DFT results

[DFT-PBEsol] tetragonal CaTaO3 [I4/mcm, No. 140], cell parameters taken from SrTaO3: density of states N(E) averaged over approximately E_F ± 0.4 eV = 0.299 states/eV per atom
[r2SCAN+rVV10] trigonal FeSi2C6P6 [P-31m, No. 162] (remark: without LO-TO splitting): highest Γ-point phonon frequency = 1273 cm-1
[DFT-PBEsol] monoclinic TaPt2S4Te2 [C2/m, No. 12], biaxially strained by +3% in the (001) plane: volume per atom = 22.7 Å3/atom
[BEEF-vdW] Pb5SnZnSe7 [R3m], -1% uniaxial strain along [0001]: strain energy = 0.190 meV/atom, uniaxial stress (+ tensile, − compressive) = -0.183 GPa
[HSE06+D3(BJ)] C6F8O4 [P-1], at 6 GPa (remark: without LO-TO splitting): highest Γ-point phonon frequency = 1889 cm-1
[DFT (r2SCAN)] triclinic HgIn2PbI3Cl [P1, No. 1], P1 ordering, 40% unlike pairs (remark: doubtful): conduction-band effective mass = 0.41 m₀
[MACE-MPA-0 (machine-learned potential)] tetragonal Mo2Ir3Zn [P4/mmm, No. 123]: Voigt–Reuss–Hill shear modulus = 143.5 GPa, E_Hill = 366.6 GPa, C11 = 541.1 GPa, C12 = 119.6 GPa, C13 = 209.0 GPa, C33 = 338.8 GPa
[DFT-PBEsol] orthorhombic Y2ErZn6Al6 [Fmmm, No. 69]: enthalpy of formation = -0.42 eV per atom